1. AlN, layered hexagonal, buckling suppressed by constraint, cation-site dopants Sr (12.5%) and Si (12.5%), stress-free, Al₃₆Sr₆Si₆N₄₈ SQS supercell, one configuration: LDA (remark: not checked against measurements) total energy difference with respect to the wurtzite phase 296.0 meV per formula unit
2. rock salt Al0.67Sc0.33N with P on 4.17% of the anion sites, stress-free, one quasi-random Al32Sc16P2N46 cell: r2SCAN (remark: the same calculation in r2SCAN+rVV10 missed its lab check) total energy difference with respect to the wurtzite phase 223.5 meV per formula unit
3. cubic rocksalt (B1) AlN with magnesium and germanium substituting 25% and 25% of the cations, respectively, stress-free, Al₂₄Mg₁₂Ge₁₂N₄₈ SQS supercell, one configuration: PBEsol (remark: the same calculation in r2SCAN+rVV10 missed its lab check) total energy difference with respect to the wurtzite phase 260.2 meV per formula unit
4. GaN, layered hexagonal, buckling suppressed by constraint, cation-site dopants Be (4.17%) and Ti (4.17%), stress-free, Ga₄₄Be₂Ti₂N₄₈ SQS supercell, one configuration: HSE06 on r²SCAN+rVV10 geometries (remark: not checked against measurements) total energy difference with respect to the wurtzite phase 435.7 meV per formula unit
5. AlN, layered hexagonal, buckling suppressed by constraint, cation-site dopants Sr (4.17%) and Si (4.17%), stress-free, Al₄₄Sr₂Si₂N₄₈ SQS supercell, one configuration: PBEsol (remark: not checked against measurements) total energy difference with respect to the wurtzite phase 241.4 meV per formula unit
6. GaN, layered hexagonal, buckling suppressed by constraint, cation-site dopants Ca (25%) and Nb (12.5%), stress-free, Ga₃₀Ca₁₂Nb₆N₄₈ SQS supercell, one configuration: r2SCAN (remark: not checked against measurements) total energy difference with respect to the wurtzite phase 225.5 meV per formula unit
7. zinc blende GaN with Li on 12.5% of the cation sites and Zr on 25% of the cation sites, stress-free, one quasi-random Ga30Zr12Li6N48 cell: LDA (remark: not checked against measurements) total energy difference with respect to the wurtzite phase 97.2 meV per formula unit
8. cubic rocksalt (B1) AlN with magnesium and hafnium substituting 25% and 25% of the cations, respectively, stress-free, Al₂₄Mg₁₂Hf₁₂N₄₈ SQS supercell, one configuration: LDA (remark: the same calculation in r2SCAN+rVV10 missed its lab check) total energy difference with respect to the wurtzite phase -114.0 meV per formula unit
9. GaN, layered hexagonal, buckling suppressed by constraint, cation-site dopants Mg (4.17%) and Ta (2.08%), stress-free, Ga₄₅Mg₂TaN₄₈ SQS supercell, one configuration: PBEsol (remark: not checked against measurements) total energy difference with respect to the wurtzite phase 411.5 meV per formula unit
10. cubic rocksalt (B1) GaN with magnesium and tantalum substituting 16.7% and 8.33% of the cations, respectively, stress-free, Ga₃₆Mg₈Ta₄N₄₈ SQS supercell, one configuration: HSE06 on r²SCAN+rVV10 geometries (remark: the same calculation in r2SCAN+rVV10 missed its lab check) total energy difference with respect to the wurtzite phase 596.6 meV per formula unit
11. zinc blende GaN with Zn on 12.5% of the cation sites and Sn on 12.5% of the cation sites, stress-free, one quasi-random Ga36Zn6Sn6N48 cell: r2SCAN (remark: not checked against measurements) total energy difference with respect to the wurtzite phase -11.5 meV per formula unit
12. zinc blende AlN with Li on 4.17% of the cation sites and Hf on 8.33% of the cation sites, stress-free, one quasi-random Al42Hf4Li2N48 cell: HSE06 on r²SCAN+rVV10 geometries (remark: not checked against measurements) total energy difference with respect to the wurtzite phase 94.6 meV per formula unit
13. (Ti, C)-codoped zb-AlN (Ti on 2.08% of cation sites, C on 2.08% of anion sites), stress-free, Al₄₇TiCN₄₇ SQS supercell, one configuration: LDA (remark: not checked against measurements) total energy difference with respect to the wurtzite phase 46.7 meV per formula unit
14. AlN, layered hexagonal, buckling suppressed by constraint, cation-site dopants In (12.5%) and Y (12.5%), stress-free, Al₃₆In₆Y₆N₄₈ SQS supercell, one configuration: LDA (remark: not checked against measurements) total energy difference with respect to the wurtzite phase 217.6 meV per formula unit
15. GaN, layered hexagonal, buckling suppressed by constraint, cation-site dopants Be (8.33%) and Zr (8.33%), stress-free, Ga₄₀Be₄Zr₄N₄₈ SQS supercell, one configuration: r2SCAN (remark: not checked against measurements) total energy difference with respect to the wurtzite phase 367.3 meV per formula unit
16. BeO with 16.7% cation-site Zn doping in the layered-hexagonal (h-BN-type) phase, layers held planar, stress-free, Be₄₀Zn₈O₄₈ SQS supercell, one configuration: PBEsol (remark: not checked against measurements) total energy difference with respect to the wurtzite phase 266.7 meV per formula unit